First-principles data

According to r²SCAN-D4//ωB97X-D3(BJ), the gas-phase ion-pair dissociation e⁻ + SiBr2 → SiBr⁺ + Br⁻ + e⁻ (remark: not checked against measurements) has a thermochemical onset at 0 K of 7.82 eV.
According to PBE0-D3(BJ)//ωB97X-D3(BJ), the gas-phase dissociative electron attachment e⁻ + GeMeI3 → GeI3 + CH3⁻ (remark: not checked against measurements) has a thermochemical onset at 0 K of 2.94 eV.
At the PBE0-D3(BJ)//ωB97X-D3(BJ) level, the gas-phase electron–TeOF3 collision process yielding the TeOF2⁺ fragment ion, a neutral F atom and 2 free electrons (remark: not checked against measurements) shows a thermochemical onset at 0 K of 12.86 eV.
According to ωB97M-V//ωB97X-D3(BJ), the gas-phase dissociative ionization e⁻ + Sn(iPr)(NMe2)3 → Sn(iPr)(NMe2)2 + NMe2⁺ + 2 e⁻ (remark: not checked against measurements; a ground state's spin is unsure; the ion is taken intact, though it has a lower isomer) has a thermochemical onset at 0 K of 11.35 eV.
According to ωB97M-V//ωB97X-D3(BJ), the PH3⁺ + TiF4 + 2e⁻ fragmentation channel of gas-phase TiF4(PH3) under electron impact (remark: not checked against measurements) has a thermochemical onset at 0 K of 10.02 eV.
According to B2GP-PLYP-D3(BJ)//ωB97X-D3(BJ), the gas-phase dissociative ionization e⁻ + Hf(vinyl)Cl3 → HfCl3⁺ + C2H3 + 2 e⁻ (remark: not checked against measurements) has a thermochemical onset at 0 K of 11.55 eV.
At the PBE0-D3(BJ)//ωB97X-D3(BJ) level, the gas-phase dissociative electron attachment e⁻ + YCl2(SMe) → YCl2 + SMe⁻ (remark: not checked against measurements) shows a thermochemical onset at 0 K of 1.99 eV.
According to B2GP-PLYP-D3(BJ)//ωB97X-D3(BJ), the gas-phase ion-pair dissociation e⁻ + (CF3)2CHOH → CF3CH(CF2)OH⁺ + F⁻ + e⁻ (parent molecule: hexafluoroisopropanol) (remark: not checked against measurements) has a thermochemical onset at 0 K of 10.23 eV.